Simulation summary

Y4ZrAl5 (P4/mmm) / DFT-PBEsol (remark: without LO-TO splitting) / highest zone-center phonon frequency: 266 cm⁻¹
cubic perovskite BaCrO3 (Pm-3m, #221) / DFT-r2SCAN (remark: not the ground state) / volume: 12.0 Å³ per atom